Calculations on an isolated Zr adatom on Al(100) with transition-state theory on RPBE with r2SCAN+rVV10's prefactor (remark: the same calculation in r2SCAN+rVV10 missed its lab check on barriers; the prefactor is assumed, and may be tenfold off) yield a surface exchange rate per path for the adatom at 25 °C of 3.1e+09 s⁻¹, a surface exchange rate per path for the adatom at 100 °C of 1.3e+10 s⁻¹, a surface exchange rate per path for the adatom at 250 °C of 6.3e+10 s⁻¹ and a surface exchange rate per path for the adatom at 400 °C of 1.5e+11 s⁻¹.
With transition-state theory on RPBE with r2SCAN+rVV10's prefactor, we obtain for a single W adatom on a pseudomorphic two-layer Ag film on W(110) (remark: not checked against measurements; a lower site may have been missed; the adatom is metastable, as it's lower once it enters or rearranges the surface; the added element's arrangement is assumed; the prefactor is assumed, and may be tenfold off) a surface exchange rate per path for the adatom at 25 °C of 610000 s⁻¹, a surface exchange rate per path for the adatom at 100 °C of 1.2e+07 s⁻¹, a surface exchange rate per path for the adatom at 250 °C of 3.8e+08 s⁻¹ and a surface exchange rate per path for the adatom at 400 °C of 2.5e+09 s⁻¹.
Calculations on an isolated Pd adatom on Cu(110) with transition-state theory on PBEsol with r2SCAN+rVV10's prefactor (remark: the same calculation in r2SCAN+rVV10 missed its lab check on barriers; the prefactor is assumed, and may be tenfold off) yield a surface exchange rate per path for the adatom at 25 °C of 270000 s⁻¹, a surface exchange rate per path for the adatom at 100 °C of 6.5e+06 s⁻¹, a surface exchange rate per path for the adatom at 250 °C of 2.5e+08 s⁻¹ and a surface exchange rate per path for the adatom at 400 °C of 1.8e+09 s⁻¹.